DFT results

When hexagonal tantalum diboride (r2SCAN-optimized geometry) is calculated with PBEsol + Boltzmann transport with a constant mean free path (remark: the same calculation in r2SCAN missed its lab check), the apparent charge-carrier density from the modulus of the mean Hall constant at 295 K is 5.46 ×10²² cm⁻³ and the Hall mobility at 295 K divided by the mean free path in nm is 1.98 cm²/Vs.
When CaIr$_3$Si$_7$ (R$\bar{3}$c, rhombohedral) (r2SCAN-optimized geometry) is calculated with r2SCAN + Boltzmann transport with a constant mean free path (remark: this method missed its lab check), the apparent charge-carrier density from the modulus of the mean Hall constant at 295 K is 1.32 ×10²² cm⁻³ and the Hall mobility at 295 K divided by the mean free path in nm is 1.51 cm²/Vs.
We ran r2SCAN + spin-orbit coupling + Boltzmann transport with a constant mean free path on IrO$_2$ (iridium oxide) (P4$_2$/mnm, tetragonal) (r2SCAN-optimized geometry) (remark: the same calculation in r2SCAN missed its lab check) and found that its apparent charge-carrier density from the modulus of the mean Hall constant at 295 K is 16.2 ×10²² cm⁻³ and its Hall mobility at 295 K divided by the mean free path in nm is 0.267 cm²/Vs.
When V$_3$GeN (Cmcm, orthorhombic) (structure optimized with r2SCAN, axes chosen so that b > c > a) is calculated with LAK + Boltzmann transport with a constant mean free path (remark: the same calculation in r2SCAN missed its lab check; a lower, magnetic state may exist), the apparent charge-carrier density from the modulus of the mean Hall constant at 295 K is 4.15 ×10²² cm⁻³ and the Hall mobility at 295 K divided by the mean free path in nm is 1.26 cm²/Vs.